DFT results

formula, system, theory, remark, aluminum 2p3/2 core-electron binding energy shift (ΔCEBE) from the same level in the substrate [eV], ΔBE_initial(Al 2p3/2) vs. substrate peak [eV], final-state (screening) contribution to the Al 2p3/2 binding energy shift from the substrate line [eV]
amorphous Al2O3 with a surface OH density of 7.2 nm⁻², "surface Al atom (bonded to 4 O, and to Si of the adsorbate; 1.6 Å below the adsorbate-free surface's top heavy atom) beside reacted SiCl2 (turned into Cl2HOSi (with OH from the slab, on Al)), coverage 0.90 per nm²", r²SCAN ΔSCF on r²SCAN+rVV10 geometries, "its lab check passed, but had no case like this; one small patch, and a learned potential made the glass; the surface is metastable, as it has a lower form; other products may be lower", -0.25, -0.04, -0.21